Relaxed structures from a DFT study of Al(N(CH3)2)2(EtCp) adsorbed on Al-terminated NiAl(100)

They can include metastable forms and reference structures, such as a clean host or a free molecule. Learned potentials proposed many of the starting structures, and made any amorphous part.

A slab (Al73C11H21N2Ni54), relaxed in rev-vdW-DF2 with the first 72 atoms held:
161
Lattice="12.2214 0 0 0 12.2214 0 0 0 27.5" pbc="T T F"
Al 2.037 0 6
Al 6.111 0 6
Al 10.184 0 6
Al 0 2.037 6
Al 4.074 2.037 6
Al 8.148 2.037 6
Al 2.037 4.074 6
Al 6.111 4.074 6
Al 10.184 4.074 6
Al 0 6.111 6
Al 4.074 6.111 6
Al 8.148 6.111 6
Al 2.037 8.148 6
Al 6.111 8.148 6
Al 10.184 8.148 6
Al 0 10.184 6
Al 4.074 10.184 6
Al 8.148 10.184 6
Ni 0 0 7.44
Ni 4.074 0 7.44
Ni 8.148 0 7.44
Ni 2.037 2.037 7.44
Ni 6.111 2.037 7.44
Ni 10.184 2.037 7.44
Ni 0 4.074 7.44
Ni 4.074 4.074 7.44
Ni 8.148 4.074 7.44
Ni 2.037 6.111 7.44
Ni 6.111 6.111 7.44
Ni 10.184 6.111 7.44
Ni 0 8.148 7.44
Ni 4.074 8.148 7.44
Ni 8.148 8.148 7.44
Ni 2.037 10.184 7.44
Ni 6.111 10.184 7.44
Ni 10.184 10.184 7.44
Al 2.037 0 8.881
Al 6.111 0 8.881
Al 10.184 0 8.881
Al 0 2.037 8.881
Al 4.074 2.037 8.881
Al 8.148 2.037 8.881
Al 2.037 4.074 8.881
Al 6.111 4.074 8.881
Al 10.184 4.074 8.881
Al 0 6.111 8.881
Al 4.074 6.111 8.881
Al 8.148 6.111 8.881
Al 2.037 8.148 8.881
Al 6.111 8.148 8.881
Al 10.184 8.148 8.881
Al 0 10.184 8.881
Al 4.074 10.184 8.881
Al 8.148 10.184 8.881
Ni 0 0 10.321
Ni 4.074 0 10.321
Ni 8.148 0 10.321
Ni 2.037 2.037 10.321
Ni 6.111 2.037 10.321
Ni 10.184 2.037 10.321
Ni 0 4.074 10.321
Ni 4.074 4.074 10.321
Ni 8.148 4.074 10.321
Ni 2.037 6.111 10.321
Ni 6.111 6.111 10.321
Ni 10.184 6.111 10.321
Ni 0 8.148 10.321
Ni 4.074 8.148 10.321
Ni 8.148 8.148 10.321
Ni 2.037 10.184 10.321
Ni 6.111 10.184 10.321
Ni 10.184 10.184 10.321
Al 2.034 0.006 11.73
Al 4.071 10.189 11.728
Al 4.072 2.032 11.758
Al 8.147 2.043 11.756
Al 12.209 2.072 11.77
Al 2.026 4.081 11.788
Al 6.124 4.07 11.755
Al 4.082 6.103 11.761
Al 8.211 6.134 11.834
Al 1.992 8.134 11.763
Al 6.14 8.134 11.767
Al 12.199 10.143 11.768
Al 8.148 10.171 11.784
Al 6.099 12.219 11.758
Al 10.174 12.218 11.759
Al 10.225 4.134 11.856
Al 12.186 6.126 11.882
Al 10.201 8.104 11.874
Ni 4.061 8.172 13.111
Ni 2.04 10.208 13.126
Ni 0.012 12.212 13.129
Ni 8.117 0.04 13.201
Ni 2.035 1.991 13.199
Ni 6.108 2.041 13.213
Ni 10.139 2.05 13.229
Ni 4.133 4.062 13.207
Ni 8.159 4.069 13.151
Ni 6.154 6.059 13.216
Ni 6.046 10.173 13.204
Ni 4.034 12.189 13.201
Ni 2.089 6.13 13.275
Ni 10.187 10.202 13.276
Ni 0.017 4.102 13.41
Ni 8.152 8.143 13.37
Ni 12.186 8.133 13.482
Ni 10.324 6.164 13.884
Al 10.186 0.019 14.581
Al 0.003 1.972 14.561
Al 4.077 1.988 14.598
Al 2.162 4.002 14.582
Al 4.12 6.14 14.599
Al 6.04 8.127 14.574
Al 2.126 8.239 14.557
Al 4.045 10.176 14.62
Al 0.065 10.272 14.577
Al 8.058 10.284 14.576
Al 2.024 12.203 14.624
Al 6.053 12.22 14.592
Al 8.089 2.006 14.678
Al 6.082 4.035 14.694
Al 10.133 3.925 14.814
Al 8.075 6.038 14.75
Al 0.281 6.089 14.841
Al 10.103 8.367 14.827
C 8.008 2.898 16.507
C 6.974 4.038 16.515
Al 10.421 6.303 16.613
C 9.417 3.522 16.748
C 7.8 5.34 16.672
N 0.17 6.104 16.846
N 10.018 8.238 16.843
H 12.083 4.012 16.908
H 7.911 7.865 16.914
H 1.089 8.026 17.06
H 11.898 9.229 17.088
H 9.969 1.499 17.171
H 7.763 2.15 17.282
H 6.255 3.914 17.344
C 9.148 4.944 17.346
H 7.235 6.074 17.267
H 1.483 4.525 17.421
H 8.399 9.499 17.418
H 11.301 2.565 17.485
C 0.407 4.781 17.461
C 8.678 8.429 17.453
C 10.206 2.498 17.589
H 2.09 6.65 17.554
C 1.06 7.048 17.555
C 10.917 9.161 17.572
H 10.481 10.175 17.569
H 9.017 4.891 18.446
H 0.08 4.768 18.516
H 8.685 8.105 18.509
H 0.742 7.184 18.604
H 11.052 8.843 18.621
C 9.871 2.489 19.085
H 8.786 2.434 19.259
H 10.337 1.622 19.579
H 10.242 3.396 19.588

A slab (Al73C11H21N2Ni54), relaxed in rev-vdW-DF2 with the first 72 atoms held:
161
Lattice="12.2214 0 0 0 12.2214 0 0 0 27.5" pbc="T T F"
Al 2.037 0 6
Al 6.111 0 6
Al 10.184 0 6
Al 0 2.037 6
Al 4.074 2.037 6
Al 8.148 2.037 6
Al 2.037 4.074 6
Al 6.111 4.074 6
Al 10.184 4.074 6
Al 0 6.111 6
Al 4.074 6.111 6
Al 8.148 6.111 6
Al 2.037 8.148 6
Al 6.111 8.148 6
Al 10.184 8.148 6
Al 0 10.184 6
Al 4.074 10.184 6
Al 8.148 10.184 6
Ni 0 0 7.44
Ni 4.074 0 7.44
Ni 8.148 0 7.44
Ni 2.037 2.037 7.44
Ni 6.111 2.037 7.44
Ni 10.184 2.037 7.44
Ni 0 4.074 7.44
Ni 4.074 4.074 7.44
Ni 8.148 4.074 7.44
Ni 2.037 6.111 7.44
Ni 6.111 6.111 7.44
Ni 10.184 6.111 7.44
Ni 0 8.148 7.44
Ni 4.074 8.148 7.44
Ni 8.148 8.148 7.44
Ni 2.037 10.184 7.44
Ni 6.111 10.184 7.44
Ni 10.184 10.184 7.44
Al 2.037 0 8.881
Al 6.111 0 8.881
Al 10.184 0 8.881
Al 0 2.037 8.881
Al 4.074 2.037 8.881
Al 8.148 2.037 8.881
Al 2.037 4.074 8.881
Al 6.111 4.074 8.881
Al 10.184 4.074 8.881
Al 0 6.111 8.881
Al 4.074 6.111 8.881
Al 8.148 6.111 8.881
Al 2.037 8.148 8.881
Al 6.111 8.148 8.881
Al 10.184 8.148 8.881
Al 0 10.184 8.881
Al 4.074 10.184 8.881
Al 8.148 10.184 8.881
Ni 0 0 10.321
Ni 4.074 0 10.321
Ni 8.148 0 10.321
Ni 2.037 2.037 10.321
Ni 6.111 2.037 10.321
Ni 10.184 2.037 10.321
Ni 0 4.074 10.321
Ni 4.074 4.074 10.321
Ni 8.148 4.074 10.321
Ni 2.037 6.111 10.321
Ni 6.111 6.111 10.321
Ni 10.184 6.111 10.321
Ni 0 8.148 10.321
Ni 4.074 8.148 10.321
Ni 8.148 8.148 10.321
Ni 2.037 10.184 10.321
Ni 6.111 10.184 10.321
Ni 10.184 10.184 10.321
Al 8.15 2.039 11.738
Al 6.109 4.062 11.744
Al 2.041 0.015 11.778
Al 6.104 -0.001 11.774
Al 0.013 2.041 11.779
Al 4.072 2.028 11.776
Al 2.042 4.065 11.785
Al 10.194 4.095 11.762
Al 4.06 6.107 11.762
Al 8.163 6.123 11.754
Al 12.214 6.122 11.814
Al 2.017 8.133 11.782
Al 6.125 8.152 11.772
Al 10.178 8.153 11.803
Al 4.077 10.187 11.767
Al 8.15 10.18 11.795
Al 12.195 10.18 11.79
Al 10.193 12.203 11.779
Ni 6.109 6.067 13.138
Ni 2.034 10.176 13.124
Ni 8.145 0.055 13.205
Ni 6.145 2.06 13.208
Ni 10.163 2.065 13.184
Ni 0.001 4.081 13.247
Ni 4.103 4.051 13.241
Ni 8.148 4.05 13.191
Ni 4.052 8.172 13.221
Ni 0.04 12.206 13.236
Ni 2.064 2.021 13.319
Ni 2.037 6.122 13.263
Ni 10.174 6.143 13.298
Ni 12.199 8.175 13.297
Ni 6.062 10.19 13.257
Ni 4.053 12.192 13.256
Ni 8.177 8.146 13.355
Ni 10.182 10.129 13.377
Al 8.084 6.05 14.53
Al 6.106 0.029 14.614
Al 10.198 0.035 14.577
Al 4.128 2.015 14.616
Al 12.195 2.027 14.599
Al 8.161 2.053 14.626
Al 2.053 4.08 14.623
Al 6.122 4.076 14.628
Al 10.189 4.074 14.596
Al 4.109 6.113 14.582
Al 6.08 8.1 14.568
Al 8.086 10.255 14.59
Al 0.024 6.098 14.732
Al 2.049 8.146 14.697
Al 0.031 10.212 14.697
Al 4.058 10.179 14.726
Al 2.052 12.202 14.73
Al 10.168 8.107 14.804
C 2.021 11.198 16.505
C 2.375 8.768 16.612
C 3.155 10.117 16.562
C 0.672 10.422 16.616
N 10.141 7.996 16.812
H 9.428 5.986 16.905
Al 12.053 7.471 17.109
H 2.949 7.978 17.129
H 5.925 9.475 17.1
H 10.402 10.094 17.11
H 8.177 7.24 17.201
H 12.161 11.021 17.182
C 1.016 9.078 17.278
C 9.236 6.965 17.37
H 8.737 9.506 17.377
H 2.142 11.898 17.353
C 9.81 9.265 17.508
H 10.998 4.736 17.659
C 4.05 10.351 17.789
H 4.433 11.389 17.755
H 4.899 8.343 18.013
C 5.227 9.393 17.954
H 0.345 4.147 18.243
C 11.757 4.883 18.443
H 1.179 9.261 18.368
N 0.036 6.243 18.453
H 9.399 6.858 18.457
H 10.005 9.171 18.592
H 3.413 10.298 18.697
H 5.799 9.617 18.868
H 1.966 5.686 19.178
H 11.302 4.608 19.416
C 1.125 6.375 19.408
H 1.521 7.399 19.423
H 0.784 6.13 20.434

A slab (Al73C11H21N2Ni54), relaxed in rev-vdW-DF2 with the first 72 atoms held:
161
Lattice="12.2214 0 0 0 12.2214 0 0 0 27.5" pbc="T T F"
Al 2.037 0 6
Al 6.111 0 6
Al 10.184 0 6
Al 0 2.037 6
Al 4.074 2.037 6
Al 8.148 2.037 6
Al 2.037 4.074 6
Al 6.111 4.074 6
Al 10.184 4.074 6
Al 0 6.111 6
Al 4.074 6.111 6
Al 8.148 6.111 6
Al 2.037 8.148 6
Al 6.111 8.148 6
Al 10.184 8.148 6
Al 0 10.184 6
Al 4.074 10.184 6
Al 8.148 10.184 6
Ni 0 0 7.44
Ni 4.074 0 7.44
Ni 8.148 0 7.44
Ni 2.037 2.037 7.44
Ni 6.111 2.037 7.44
Ni 10.184 2.037 7.44
Ni 0 4.074 7.44
Ni 4.074 4.074 7.44
Ni 8.148 4.074 7.44
Ni 2.037 6.111 7.44
Ni 6.111 6.111 7.44
Ni 10.184 6.111 7.44
Ni 0 8.148 7.44
Ni 4.074 8.148 7.44
Ni 8.148 8.148 7.44
Ni 2.037 10.184 7.44
Ni 6.111 10.184 7.44
Ni 10.184 10.184 7.44
Al 2.037 0 8.881
Al 6.111 0 8.881
Al 10.184 0 8.881
Al 0 2.037 8.881
Al 4.074 2.037 8.881
Al 8.148 2.037 8.881
Al 2.037 4.074 8.881
Al 6.111 4.074 8.881
Al 10.184 4.074 8.881
Al 0 6.111 8.881
Al 4.074 6.111 8.881
Al 8.148 6.111 8.881
Al 2.037 8.148 8.881
Al 6.111 8.148 8.881
Al 10.184 8.148 8.881
Al 0 10.184 8.881
Al 4.074 10.184 8.881
Al 8.148 10.184 8.881
Ni 0 0 10.321
Ni 4.074 0 10.321
Ni 8.148 0 10.321
Ni 2.037 2.037 10.321
Ni 6.111 2.037 10.321
Ni 10.184 2.037 10.321
Ni 0 4.074 10.321
Ni 4.074 4.074 10.321
Ni 8.148 4.074 10.321
Ni 2.037 6.111 10.321
Ni 6.111 6.111 10.321
Ni 10.184 6.111 10.321
Ni 0 8.148 10.321
Ni 4.074 8.148 10.321
Ni 8.148 8.148 10.321
Ni 2.037 10.184 10.321
Ni 6.111 10.184 10.321
Ni 10.184 10.184 10.321
Al 2.048 8.145 11.742
Al 10.188 0.023 11.79
Al 4.078 2.034 11.765
Al 8.153 2.035 11.78
Al 12.209 2.043 11.781
Al 2.028 4.082 11.777
Al 6.116 4.055 11.777
Al 10.215 4.075 11.782
Al 0.002 6.095 11.769
Al 4.077 6.101 11.754
Al 8.163 6.12 11.788
Al 10.186 8.144 11.771
Al 6.111 8.153 11.772
Al 4.076 10.188 11.766
Al 8.137 10.176 11.767
Al 12.213 10.2 11.758
Al 2.026 12.217 11.776
Al 6.084 12.212 11.768
Ni 0.049 8.158 13.116
Ni 2.052 2.045 13.159
Ni 6.11 2.019 13.235
Ni 4.085 4.09 13.248
Ni 8.2 4.076 13.184
Ni 2.079 6.111 13.242
Ni 6.122 6.06 13.176
Ni 4.041 8.129 13.169
Ni 2.017 10.178 13.233
Ni 10.161 10.227 13.237
Ni 8.116 12.205 13.165
Ni 10.159 2.071 13.329
Ni 10.177 6.084 13.309
Ni 8.158 8.173 13.254
Ni 6.116 10.203 13.314
Ni 4.041 12.205 13.285
Ni 12.196 12.181 13.297
Ni 12.21 4.105 13.351
Al 2.017 0.018 14.637
Al 0.045 2.021 14.558
Al 4.054 2.056 14.596
Al 2.06 4.061 14.632
Al 4.124 6.124 14.625
Al 0.048 6.197 14.573
Al 2.039 8.147 14.631
Al 6.066 8.105 14.574
Al 10.251 8.172 14.567
Al 4.045 10.134 14.571
Al 12.206 10.122 14.617
Al 6.089 0.02 14.65
Al 10.155 0.014 14.704
Al 8.095 2.03 14.688
Al 6.154 4.058 14.685
Al 10.176 4.108 14.741
Al 8.091 6.196 14.697
Al 8.157 10.17 14.661
C 8.097 1.068 16.525
C 9.2 12.159 16.512
C 6.783 0.324 16.748
N 9.943 4.185 16.75
Al 7.955 4.545 16.713
C 8.391 10.845 16.66
H 10.303 2.085 16.88
H 10.064 6.303 17.035
H 5.924 9.395 16.968
C 7.053 11.198 17.055
H 5.925 0.842 17.189
H 8.863 10.01 17.194
H 11.685 3.113 17.331
H 11.607 5.427 17.281
H 4.205 11.249 17.341
H 9.883 0.044 17.374
H 8.243 1.761 17.372
C 10.585 3.01 17.388
C 10.511 5.38 17.432
H 5.545 5.539 17.612
C 6.109 10.228 17.686
C 4.779 10.797 18.168
N 7.262 4.58 18.387
H 10.314 2.927 18.454
H 10.314 5.33 18.517
H 6.65 9.745 18.52
C 5.925 5.123 18.56
H 4.155 10.004 18.603
H 5.205 4.35 18.898
H 4.929 11.574 18.933
H 5.916 5.938 19.313
H 8.782 3.622 19.498
C 7.771 4.029 19.623
H 7.127 3.208 20.004
H 7.815 4.796 20.424

A slab (Al73C11H21N2Ni54), relaxed in rev-vdW-DF2 with the first 72 atoms held:
161
Lattice="12.2214 0 0 0 12.2214 0 0 0 27.5" pbc="T T F"
Al 2.037 0 6
Al 6.111 0 6
Al 10.184 0 6
Al 0 2.037 6
Al 4.074 2.037 6
Al 8.148 2.037 6
Al 2.037 4.074 6
Al 6.111 4.074 6
Al 10.184 4.074 6
Al 0 6.111 6
Al 4.074 6.111 6
Al 8.148 6.111 6
Al 2.037 8.148 6
Al 6.111 8.148 6
Al 10.184 8.148 6
Al 0 10.184 6
Al 4.074 10.184 6
Al 8.148 10.184 6
Ni 0 0 7.44
Ni 4.074 0 7.44
Ni 8.148 0 7.44
Ni 2.037 2.037 7.44
Ni 6.111 2.037 7.44
Ni 10.184 2.037 7.44
Ni 0 4.074 7.44
Ni 4.074 4.074 7.44
Ni 8.148 4.074 7.44
Ni 2.037 6.111 7.44
Ni 6.111 6.111 7.44
Ni 10.184 6.111 7.44
Ni 0 8.148 7.44
Ni 4.074 8.148 7.44
Ni 8.148 8.148 7.44
Ni 2.037 10.184 7.44
Ni 6.111 10.184 7.44
Ni 10.184 10.184 7.44
Al 2.037 0 8.881
Al 6.111 0 8.881
Al 10.184 0 8.881
Al 0 2.037 8.881
Al 4.074 2.037 8.881
Al 8.148 2.037 8.881
Al 2.037 4.074 8.881
Al 6.111 4.074 8.881
Al 10.184 4.074 8.881
Al 0 6.111 8.881
Al 4.074 6.111 8.881
Al 8.148 6.111 8.881
Al 2.037 8.148 8.881
Al 6.111 8.148 8.881
Al 10.184 8.148 8.881
Al 0 10.184 8.881
Al 4.074 10.184 8.881
Al 8.148 10.184 8.881
Ni 0 0 10.321
Ni 4.074 0 10.321
Ni 8.148 0 10.321
Ni 2.037 2.037 10.321
Ni 6.111 2.037 10.321
Ni 10.184 2.037 10.321
Ni 0 4.074 10.321
Ni 4.074 4.074 10.321
Ni 8.148 4.074 10.321
Ni 2.037 6.111 10.321
Ni 6.111 6.111 10.321
Ni 10.184 6.111 10.321
Ni 0 8.148 10.321
Ni 4.074 8.148 10.321
Ni 8.148 8.148 10.321
Ni 2.037 10.184 10.321
Ni 6.111 10.184 10.321
Ni 10.184 10.184 10.321
Al 12.205 2.042 11.745
Al 10.18 4.069 11.749
Al 4.08 6.112 11.737
Al 2.045 8.139 11.738
Al 2.035 0.005 11.751
Al 4.059 2.035 11.765
Al 8.123 2 11.786
Al 2.025 4.085 11.763
Al 6.111 4.057 11.759
Al 0 6.106 11.775
Al 8.165 6.124 11.768
Al 6.142 8.191 11.784
Al 10.187 8.152 11.8
Al 4.131 10.195 11.769
Al 12.193 10.186 11.772
Al 10.121 12.192 11.843
Al 8.14 10.222 11.887
Al 6.16 12.197 11.871
Ni 6.117 6.116 13.15
Ni 4.095 8.131 13.145
Ni 2.068 10.173 13.108
Ni 12.211 0.034 13.205
Ni 10.198 2.027 13.194
Ni 1.97 2.052 13.176
Ni 4.065 4.123 13.202
Ni 8.156 4.109 13.222
Ni 2.074 6.129 13.208
Ni 0.059 8.139 13.217
Ni 6.014 2.033 13.289
Ni 12.187 4.066 13.256
Ni 10.197 6.036 13.267
Ni 8.161 8.122 13.289
Ni 4.038 12.212 13.259
Ni 10.183 10.182 13.403
Ni 6.171 10.207 13.529
Ni 8.08 12.051 13.889
Al 8.123 2.092 14.501
Al 3.915 2.111 14.581
Al 10.157 4.001 14.642
Al 2.034 4.119 14.614
Al 6.095 4.113 14.584
Al 0.055 6.095 14.633
Al 4.092 6.128 14.624
Al 10.288 8.046 14.609
Al 6.061 8.059 14.621
Al 2.08 8.156 14.614
Al 4.005 10.112 14.574
Al 0.099 10.186 14.577
Al 2.015 12.19 14.596
Al 0.056 2.062 14.653
Al 8.136 6.102 14.652
Al 5.864 0.095 14.798
Al 10.328 0.06 14.754
Al 8.246 9.917 14.9
Al 8.01 12.202 16.494
C 11.62 1.952 16.567
C 10.681 0.709 16.695
N 6.047 0.242 16.808
H 6.521 2.317 16.858
C 10.723 3.092 16.912
N 8.35 10.256 16.89
H 10.484 10.393 16.898
H 11.102 4.106 17.097
H 4.995 10.619 17.097
H 6.402 9.432 17.19
H 0.26 1.927 17.264
H 4.833 1.942 17.261
H 11.203 12.146 17.258
C 9.384 1.194 17.435
C 5.879 1.596 17.379
C 9.504 2.689 17.421
C 9.673 9.981 17.504
H 4.101 12.076 17.549
H 7.604 3.711 17.577
H 9.831 8.89 17.572
C 5.102 11.607 17.56
C 7.379 9.462 17.68
H 7.736 8.42 17.753
H 9.008 4.669 18.006
C 8.577 3.657 18.095
H 9.341 0.882 18.505
H 6.128 1.596 18.455
H 9.727 10.406 18.523
H 5.418 11.486 18.611
H 7.268 9.863 18.703
C 8.35 3.326 19.577
H 7.891 2.336 19.706
H 7.683 4.069 20.037
H 9.302 3.329 20.128

A slab (Al73C11H21N2Ni54), relaxed in rev-vdW-DF2 with the first 72 atoms held:
161
Lattice="12.2214 0 0 0 12.2214 0 0 0 27.5" pbc="T T F"
Al 2.037 0 6
Al 6.111 0 6
Al 10.184 0 6
Al 0 2.037 6
Al 4.074 2.037 6
Al 8.148 2.037 6
Al 2.037 4.074 6
Al 6.111 4.074 6
Al 10.184 4.074 6
Al 0 6.111 6
Al 4.074 6.111 6
Al 8.148 6.111 6
Al 2.037 8.148 6
Al 6.111 8.148 6
Al 10.184 8.148 6
Al 0 10.184 6
Al 4.074 10.184 6
Al 8.148 10.184 6
Ni 0 0 7.44
Ni 4.074 0 7.44
Ni 8.148 0 7.44
Ni 2.037 2.037 7.44
Ni 6.111 2.037 7.44
Ni 10.184 2.037 7.44
Ni 0 4.074 7.44
Ni 4.074 4.074 7.44
Ni 8.148 4.074 7.44
Ni 2.037 6.111 7.44
Ni 6.111 6.111 7.44
Ni 10.184 6.111 7.44
Ni 0 8.148 7.44
Ni 4.074 8.148 7.44
Ni 8.148 8.148 7.44
Ni 2.037 10.184 7.44
Ni 6.111 10.184 7.44
Ni 10.184 10.184 7.44
Al 2.037 0 8.881
Al 6.111 0 8.881
Al 10.184 0 8.881
Al 0 2.037 8.881
Al 4.074 2.037 8.881
Al 8.148 2.037 8.881
Al 2.037 4.074 8.881
Al 6.111 4.074 8.881
Al 10.184 4.074 8.881
Al 0 6.111 8.881
Al 4.074 6.111 8.881
Al 8.148 6.111 8.881
Al 2.037 8.148 8.881
Al 6.111 8.148 8.881
Al 10.184 8.148 8.881
Al 0 10.184 8.881
Al 4.074 10.184 8.881
Al 8.148 10.184 8.881
Ni 0 0 10.321
Ni 4.074 0 10.321
Ni 8.148 0 10.321
Ni 2.037 2.037 10.321
Ni 6.111 2.037 10.321
Ni 10.184 2.037 10.321
Ni 0 4.074 10.321
Ni 4.074 4.074 10.321
Ni 8.148 4.074 10.321
Ni 2.037 6.111 10.321
Ni 6.111 6.111 10.321
Ni 10.184 6.111 10.321
Ni 0 8.148 10.321
Ni 4.074 8.148 10.321
Ni 8.148 8.148 10.321
Ni 2.037 10.184 10.321
Ni 6.111 10.184 10.321
Ni 10.184 10.184 10.321
Al 4.072 2.037 11.73
Al 2.038 4.072 11.73
Al 2.041 0.007 11.761
Al 0.007 2.04 11.761
Al 8.159 2.033 11.761
Al 6.13 4.119 11.768
Al 10.181 4.082 11.787
Al 4.118 6.13 11.768
Al 12.191 6.123 11.767
Al 10.122 8.115 11.836
Al 2.033 8.158 11.761
Al 8.116 10.121 11.837
Al 4.083 10.181 11.788
Al 12.217 10.19 11.752
Al 6.122 12.19 11.767
Al 10.19 12.217 11.752
Al 8.128 6.146 11.88
Al 6.145 8.129 11.881
Ni 6.094 2.05 13.113
Ni 4.068 4.067 13.129
Ni 2.049 6.094 13.116
Ni 10.189 10.187 13.135
Ni 4.086 0.059 13.207
Ni 10.2 1.98 13.219
Ni 2.074 2.073 13.204
Ni 0.06 4.087 13.207
Ni 12.189 8.204 13.212
Ni 1.981 10.201 13.213
Ni 0 12.219 13.218
Ni 8.197 12.188 13.207
Ni 8.138 4.025 13.283
Ni 4.025 8.14 13.283
Ni 10.174 6.1 13.376
Ni 6.101 10.176 13.382
Ni 6.13 6.131 13.495
Ni 8.023 8.028 13.862
Al 2.037 0.053 14.597
Al 6.129 0.071 14.574
Al 0.052 2.034 14.59
Al 8.127 1.989 14.601
Al 4.088 2.063 14.621
Al 6.037 3.981 14.577
Al 10.271 3.963 14.578
Al 2.063 4.087 14.622
Al 3.981 6.037 14.576
Al 0.068 6.13 14.571
Al 1.99 8.128 14.604
Al 3.96 10.271 14.583
Al 10.227 0.001 14.685
Al 10.272 8.206 14.742
Al 0.021 10.234 14.7
Al 8.208 10.274 14.747
Al 8.216 5.851 14.835
Al 5.848 8.216 14.838
C 11.34 10.259 16.52
C 10.252 11.373 16.547
Al 7.921 7.922 16.6
C 10.591 8.908 16.66
C 8.906 10.6 16.664
N 8.272 5.987 16.844
N 5.985 8.265 16.847
H 10.372 6.388 16.938
H 6.38 10.366 16.953
H 6.377 5.03 17.096
H 5.034 6.365 17.084
H 11.196 8.186 17.232
H 8.173 11.199 17.23
C 9.224 9.228 17.319
H 12.07 10.411 17.336
H 9.904 4.743 17.427
H 4.736 9.889 17.439
H 11.467 0.669 17.502
H 9.738 1.012 17.533
C 9.609 5.808 17.467
C 5.801 9.598 17.477
H 7.779 4.059 17.577
C 7.361 5.081 17.576
C 5.082 7.346 17.573
H 4.059 7.76 17.578
C 10.477 0.196 17.656
H 9.33 9.325 18.419
H 9.588 6.128 18.524
H 6.12 9.571 18.535
H 7.233 5.405 18.625
H 5.407 7.21 18.62
C 10.391 11.895 19.095
H 11.115 11.088 19.279
H 9.387 11.501 19.315
H 10.597 0.482 19.814
